Computed values

With r2SCAN, we obtain for In1 Ir1 O4 in P21/c a slope of ln(magnetic moment) vs. ln(volume) of 1.39 and a bulk modulus (K) of 199 GPa. Calculations on Mn8 Ta3 Zn1 in P3m1 with r2SCAN yield a slope of ln(magnetic moment) vs. ln(volume) of 2.31 and a bulk modulus (K) of 99.6 GPa. With r2SCAN, we obtain for Co1 Cu2 Ni2 in P-3m1 a slope of ln(magnetic moment) vs. ln(volume) of 0.58 and a bulk modulus (K) of 195 GPa. With r2SCAN, we obtain for Hf1 Mn3 Nb2 in P4/mmm a slope of ln(magnetic moment) vs. ln(volume) of 19.2 and a bulk modulus (K) of 200 GPa. Calculations on ThCr2Si2-type CeIr2Si2 with r2SCAN yield a slope of ln(magnetic moment) vs. ln(volume) of 2.51 and a bulk modulus (K) of 154 GPa. Calculations on Cu1 Ga2 V1 in P4/mmm with r2SCAN yield a slope of ln(magnetic moment) vs. ln(volume) of 4.10 and a bulk modulus (K) of 132 GPa. Calculations on In2 Ti5 Zn1 in I4/mmm with r2SCAN yield a slope of ln(magnetic moment) vs. ln(volume) of 2.48 and a bulk modulus (K) of 101 GPa. With r2SCAN, we obtain for Ca1 Ga1 O6 Te1 in P-31c a slope of ln(magnetic moment) vs. ln(volume) of 0.09 and a bulk modulus (K) of 96.3 GPa.